Simulation summary

When a neutral Ti-on-Al antisite in Ti5Ru4Al (P4/mmm) (40-atom cell, from the pure elements) is calculated with hybrid DFT (HSE06) (remark: doubtful: it includes the strain energy of another functional's geometry), the E_f is -0.2 eV. We ran DFT (r2SCAN) on neutral Bi_{Te} in BiLa₂Te (I4₁/amd) (32 atoms per supercell, pure elements as reference) and found that its E_f is 1.0 eV. We ran BLYP on neutral V_{Ca} in BiAgCa (Cmc2₁) (24 atoms per supercell, pure elements as reference) (remark: doubtful: it includes the strain energy of another functional's geometry) and found that its E_f is 1.8 eV. We ran DFT (r2SCAN) on a neutral F interstitial in K3Ta2NbO9 (Cmmm) (30-atom cell, from the pure elements) and found that its E_f is 0.9 eV. We ran DFT (PBEsol) on neutral V_{Sc} (site 2 of 3) in InSc₂N₃ (Pmmm) (48 atoms per supercell, pure elements as reference) and found that its E_f is 9.1 eV. We ran DFT (r2SCAN) on neutral I_{Br} in KIBr₂ (R3̄m) (28 atoms per supercell, pure elements as reference) and found that its E_f is 0.3 eV. When neutral V_{C} (next to 6 Ti) in ordered Zr₀.₅Ti₁.₅CS (P3m1) (32 atoms per supercell, pure elements as reference) is calculated with DFT (PBEsol), the E_f is 2.8 eV. When neutral V_{C} (site 1 of 2) in Al₃Ti₂Hf₄C₃ (C2/c) (24 atoms per supercell, pure elements as reference) is calculated with PET-OMAD-S (machine-learned potential), the E_f is 2.9 eV. We ran r2SCAN+SOC on neutral V_{Ca} (next to 12 Ag, 3 Ca and 1 Ga) in GaAg₈Ca₃ (Cm) (36 atoms per supercell, pure elements as reference) (remark: doubtful: it includes the strain energy of another functional's geometry) and found that its E_f is 1.5 eV. We ran PET-OMAD-S (machine-learned potential) on neutral Mo_{Ir} in Rh₃Ir₃Mo₂ (P6̄m2) (24 atoms per supercell, pure elements as reference) and found that its E_f is 0.3 eV. We ran r2SCAN+rVV10 on neutral V_{Zn} (site 5 of 7) in ordered Mg₀.₁₂₅Zn₀.₈₇₅O (Cm) (32 atoms per supercell, pure elements as reference) and found that its E_f is 6.2 eV. We ran hybrid DFT (HSE06) on neutral Ca_{Sb} in MnCa₂SbO₆ (C2/m) (40 atoms per supercell, pure elements as reference) (remark: not the ground state; doubtful: it includes the strain energy of another functional's geometry) and found that its E_f is 1.1 eV. We ran MS2 on neutral V_{Cu} in Al₆CuPt (Pmmm) (32 atoms per supercell, pure elements as reference) (remark: doubtful: it includes the strain energy of another functional's geometry) and found that its E_f is 0.8 eV. We ran SevenNet-0 (machine-learned potential) on neutral V_{Si} in NiHf₂Si₂ (P4/mbm) (30 atoms per supercell, pure elements as reference) and found that its E_f is 2.6 eV. When neutral V_{Ga} (site 1 of 3) in Ga₃BN₃P (P3m1) (32 atoms per supercell, pure elements as reference) is calculated with DFT (r2SCAN), the E_f is 5.9 eV. We ran PET-OMAD-S (machine-learned potential) on neutral V_{Ge} (next to 1 Si and 3 Sn) in Si₃Ge₂Sn (Pm) (24 atoms per supercell, pure elements as reference) and found that its E_f is 1.2 eV. We ran hybrid DFT (HSE06) on neutral Pdᵢ in Sn₃PdBa (I4mm) (25 atoms per supercell, pure elements as reference) (remark: doubtful: it includes the strain energy of another functional's geometry) and found that its E_f is -0.5 eV. When neutral Bᵢ in Al₇NiTi₄ (Immm) (36 atoms per supercell, pure elements as reference) is calculated with PET-MAD-S 1.6 (machine-learned potential), the E_f is 0.5 eV. When a neutral In vacancy in Ca3InO (Pm-3m) (35-atom cell, from the pure elements) is calculated with DFT (PBEsol), the E_f is 1.7 eV. When neutral antisite Cu on the B sublattice (site 2 of 4) in Li6CuB4O10 (#1) (42-atom cell, chemical potentials of the pure elements) is calculated with DFT (r2SCAN) (remark: doubtful: it includes the strain energy of another functional's geometry), the E_f is 6.5 eV. We ran DFT (r2SCAN) on neutral V_{Al} (7-fold site) in Al₇Cu₂Y₂Ca (C2/m) (36 atoms per supercell, pure elements as reference) and found that its E_f is 2.2 eV. We ran vdW-DF-cx on neutral Fᵢ in FeTlF₆ (R3̄) (32 atoms per supercell, pure elements as reference) (remark: doubtful: it includes the strain energy of another functional's geometry) and found that its E_f is -0.1 eV. When a neutral Ir vacancy (site 2 of 2) in BaIr (P63/mmc) (32-atom cell, Ir-rich) is calculated with DFT (r2SCAN), the E_f is 1.4 eV. When neutral V_{Te} (site 3 of 4) in Ga₄InTe₇ (Pmn2₁) (24 atoms per supercell, pure elements as reference) is calculated with DFT (r2SCAN) (remark: doubtful: the cells may be in different spin or electronic states, so their differences needn't come from the stated change), the E_f is 1.2 eV.